DFT results

| Crystal | Space group | System | Functional | Remark | Substitution energy [eV] |
|---|---|---|---|---|---|
| Ti5Zn2Al | I4/mmm | V substituting for Ti (next to 4 Al and 8 Ti), 1 in 20 | LDA | doubtful: it includes the strain energy of another functional's geometry | 0.3 |
| Sr5InGa5 | P-6m2 | Ca_{Sr} center (5-fold site), 1 in 15 | PBEsol | - | -0.1 |
| ScZrPd6 | P4/mmm | Hf_{Zr} center, 1 in 4 | OFR2 | - | -0.2 |
| CaMg2Pd9 | P4/mmm | Ni_{Pd} center (site 3 of 4), 1 in 18 | MACE-MPA-0 (machine-learned potential) | - | 0.4 |
| ordered K2.5Li0.5Sb | R-3m | Cd_{Li} center, 1 in 4 | PBEsol | doubtful | 0.8 |
| Ti2Ni-type Hf2Pt | - | Ti_{Hf} center (14-fold site), 1 in 16 | r²SCAN+SOC | doubtful: it includes the strain energy of another functional's geometry | 0.2 |
| Zr4PtCu | P4/mmm | Al substituting for Pt, 1 in 4 | HSE06 | - | 1.8 |
| Hf5Ge3 | P63/mcm | W_{Hf} center (8-fold site), 1 in 20 | PBEsol | - | 1.0 |
| Ag2HgSiS4 | Pmn21 | Cu substituting for Hg, 1 in 4 | r²SCAN+D3(BJ)-ATM | - | 0.3 |
| Si2CN4 | Pc | Mg substituting for Si, 1 in 8 | PBEsol | doubtful: it relaxed to a cell whose proportions differ from the given one's by over 8% | 4.5 |
| Ag3VSSe3 | R3m | P_{S} center, 1 in 4 | WC | doubtful | 1.5 |
| MgCdSSe | P3m1 | As substituting for S (site 3 of 3), 1 in 9 | optB88-vdW | doubtful: it includes the strain energy of another functional's geometry | 3.2 |
| Ti3S5Te | P3m1 | Sb_{Te} center, 1 in 4 | vdW-DF-cx | doubtful: it includes the strain energy of another functional's geometry | 0.7 |
| MgYCu | Pbcm | Al_{Mg} center, 1 in 8 | r2SCAN | - | -0.7 |
| ordered Cd0.75Hg0.25Te | I-42m | Bi_{Te} center, 1 in 16 | r²SCAN+rVV10 | doubtful: it includes the strain energy of another functional's geometry | 1.8 |
| Ga3Al2PAs4 | P1 | Te_{As} center (site 4 of 4), 1 in 12 | HSE06 | doubtful: it includes the strain energy of another functional's geometry | 1.4 |